DFT results

HSE06 hybrid DFT gives TaGe [I41md] (remark: without LO-TO splitting) a highest phonon wavenumber at q = 0 (without LO–TO splitting) of 262 1/cm.